Computed values

SnIn2Te (I-42d, #122), Cd_In center, 1 in 16
functional: r²SCAN
lattice parameter a: 6.642 angstrom
cell length c: 13.23 angstrom
average distance from the dopant site to its 4 nearest neighbors: 2.850 angstrom
atomic volume change ΔΩ/Ω0: -0.813 %

Cu4Ag5 (P31m, #157)
functional: r²SCAN
lattice parameter a: 4.835 angstrom
cell length c: 6.607 angstrom
ρ: 9.849 g/cm³
nearest-neighbor distance averaged over all atoms: 2.621 angstrom
shortest interatomic distance d_min: 2.565 angstrom

AlCuTe2 (I-42d, #122)
functional: HSE06
lattice parameter a: 6.070 angstrom
cell length c: 12.01 angstrom
ρ: 5.189 g/cm³
nearest-neighbor distance averaged over all atoms: 2.613 angstrom
average distance from Cu to its 4 nearest neighbors: 2.606 angstrom
measured: a = 5.976, c = 11.8 Å (chalcopyrite, 298 K), density = 5.47 g/cm³ (chalcopyrite, 298 K)

Au2NiMg3 (P4/mmm, #123)
functional: r²SCAN
lattice parameter a: 3.175 angstrom
cell length c: 9.634 angstrom
ρ: 8.985 g/cm³
nearest-neighbor distance averaged over all atoms: 2.735 angstrom
average distance from Ni to its 8 nearest neighbors: 2.669 angstrom

FeRu2TiC (C2/m, #12)
functional: r²SCAN
lattice parameter a: 5.653 angstrom
unit cell dimension b: 5.652 angstrom
cell length c: 3.759 angstrom
ρ: 8.789 g/cm³
nearest-neighbor distance averaged over all atoms: 2.100 angstrom
average distance from Ti to its 12 nearest neighbors: 2.771 angstrom

AlPd4 (P213, #198), Ni_Pd center (site 1 of 2), 6.25% Ni
functional: r²SCAN
lattice parameter a: 6.612 angstrom
average distance from the dopant site to its 12 nearest neighbors: 2.626 angstrom
atomic volume change ΔΩ/Ω0: -1.689 %

BiCu3S4 (P-43m, #215)
functional: r²SCAN
lattice parameter a: 5.451 angstrom
ρ: 5.413 g/cm³
nearest-neighbor distance averaged over all atoms: 2.330 angstrom
average distance from Bi to its 4 nearest neighbors: 2.597 angstrom

SiO2 (Im-3m, #229), Ag_Si center, 1 in 8
functional: r²SCAN
lattice parameter a: 10.19 angstrom
average distance from the dopant site to its 4 nearest neighbors: 1.981 angstrom
atomic volume change ΔΩ/Ω0: 8.744 %

Al16Ir7Ti6 (Fm-3m, #225), As_Al center (13-fold site), 1 in 16
functional: r²SCAN
lattice parameter a: 12.09 angstrom
average distance from the dopant site to its 13 nearest neighbors: 2.874 angstrom
atomic volume change ΔΩ/Ω0: 0.350 %

KIO₃ (#161), rubidium substitutional on potassium, substitution level 1/6
functional: r²SCAN
lattice parameter a: 6.313 angstrom
cell length c: 15.61 angstrom
average distance from the dopant site to its 6 nearest neighbors: 3.057 angstrom
atomic volume change ΔΩ/Ω0: 1.021 %

Bi6AgPt (R-3, #148), Cd_Ag center, 1 in 4
functional: r²SCAN
lattice parameter a: 6.991 angstrom
cell length c: 16.68 angstrom
average distance from the dopant site to its 6 nearest neighbors: 3.057 angstrom
atomic volume change ΔΩ/Ω0: 1.050 %

AlB2-type NbB2, In_Nb center, 1 in 8
functional: r²SCAN
lattice parameter a: 3.085 angstrom
cell length c: 3.437 angstrom
average distance from the dopant site to its 12 nearest neighbors: 2.513 angstrom
atomic volume change ΔΩ/Ω0: 2.375 %